Simulation summary

Q: What does transition-state theory on r²SCAN+rVV10 give for triethylaluminium adsorbed on a full inhibitor layer of (dimethylamino)trimethylsilane (bound by SiMe3(NMe2) → SiC5H14N* + ½ H2; 2.0 per nm²) on bare Mo(110) (1.54 nm² cell, gas at 10 Pa) (remark: not checked against measurements; the inhibitors move aside, over an unknown barrier; with estimated vibrations)?
A: The log10 of the equilibrium fractional coverage by the intact molecule, ignoring reactions (250 °C) is -0.3.

Q: What does transition-state theory on rev-vdW-DF2//r²SCAN+rVV10 give for bis(tert-butylimido)bis(dimethylamido)molybdenum adsorbed on a-Si3N4 with an areal density of 4.3 per nm² for NH2 and 4.3 per nm² for NH (lateral cell area 2.33 nm², under 10 Pa of gas) (remark: not checked against measurements; one patch of a glass that a learned potential made; the slab has a lower form)?
A: The log10 of the equilibrium fractional coverage by the intact molecule, ignoring reactions (250 °C) is -7.0.

Q: What does transition-state theory on rev-vdW-DF2//r²SCAN+rVV10 give for SiH2I2 adsorbed on a full inhibitor layer of (dimethylamino)trimethylsilane (bound by SiMe3(NMe2) → SiC5H14N* + ½ H2; 2.0 per nm²), less one molecule per cell, on clean W(110) (lateral cell area 1.48 nm², under 10 Pa of gas) (remark: not checked against measurements; with estimated vibrations)?
A: The log10 of the equilibrium fractional coverage by the intact molecule, ignoring reactions (400 °C) is 0.0.

Task: estimate the transition-state theory on optB88-vdW//r²SCAN+rVV10 result for Mo(CO)6 adsorbed on a full inhibitor layer of ethanol (bound by EtOH + OH* → C2H5O* + H2O; 5.4 per nm²) on amorphous Al2O3 with 7.2 OH per nm² (1.11 nm² cell, gas at 10 Pa) (remark: not checked against measurements; one patch of a glass that a learned potential made; the slab has a lower form; with estimated vibrations).
Answer: log10 of the equilibrium fractional coverage by the intact molecule, ignoring reactions (250 °C) -6.0

Q: What does transition-state theory on ωB97M-V//r²SCAN+rVV10 give for tetraisopropoxohafnium adsorbed on amorphous SiO2 with 4.1×10¹⁴ OH/cm² (lateral cell area 1.45 nm², under 10 Pa of gas) (remark: not checked against measurements; one patch of a glass that a learned potential made; the slab has a lower form)?
A: The log10 of the equilibrium fractional coverage by the intact molecule, ignoring reactions (250 °C) is -1.8.

Task: estimate the transition-state theory on rev-vdW-DF2//r²SCAN+rVV10 result for (1-ethyl-1,4-cyclohexadiene)(ethylbenzene)ruthenium adsorbed on a full inhibitor layer of aniline (bound by aniline → C6H6N* + ½ H2; 1.9 per nm²), less one molecule per cell, on clean Ru(0001) (lateral cell area 1.57 nm², under 10 Pa of gas) (remark: not checked against measurements; with estimated vibrations).
Answer: log10 of the equilibrium fractional coverage by the intact molecule, ignoring reactions (250 °C) 0.0

Q: What does transition-state theory on rev-vdW-DF2//r²SCAN+rVV10 give for MoO2Cl2 adsorbed on a full inhibitor layer of trichloro(propyl)silane (bound by Si(nPr)Cl3 → SiC3H7Cl2* + Cl*; 1.7 per nm²) on bare TiN(100) (1.78 nm² cell, gas at 10 Pa) (remark: not checked against measurements; with estimated vibrations)?
A: The log10 of the equilibrium fractional coverage by the intact molecule, ignoring reactions (400 °C) is 0.0.

Q: What does transition-state theory on optB88-vdW//r²SCAN+rVV10 give for (cyclopentadienyl)tris(dimethylamido)hafnium adsorbed on a full inhibitor layer of butanoic acid (bound by nPrCOOH + OH* → C4H7O2* + H2O; 5.0 per nm²) on amorphous HfO2 with 6.7×10¹⁴ OH/cm² (lateral cell area 1.19 nm², under 10 Pa of gas) (remark: not checked against measurements; one patch of a glass that a learned potential made; with estimated vibrations)?
A: The log10 of the equilibrium fractional coverage by the intact molecule, ignoring reactions (250 °C) is -5.9.

Task: estimate the transition-state theory on rev-vdW-DF2//r²SCAN+rVV10 result for H2O adsorbed on a full inhibitor layer of hexafluoroacetylacetone (enol) (bound by Hhfac → C5HO2F6* + ½ H2; 2.7 per nm²) on clean Cu(111) (lateral cell area 1.48 nm², under 10 Pa of gas) (remark: r2SCAN+rVV10 missed its lab check on layers' densities and losses; includes a rearrangement of the surface).
Answer: log10 of the equilibrium fractional coverage by the intact molecule, ignoring reactions (250 °C) -8.6